Computed values

According to r2SCAN meta-GGA, VWMo14 (#65) has a mean Bader charge (V) of 0.79 e, a mean Bader charge (W) of -0.24 e and a mean Bader charge (Mo) of -0.04 e.
At the r2SCAN+U level, Tl2HgPuCl6 (R3) shows a mean Bader charge (Tl) of 0.78 e, a mean Bader charge (Hg) of 0.04 e, a mean Bader charge (Pu) of 2.29 e and a mean Bader charge (Cl) of -0.65 e.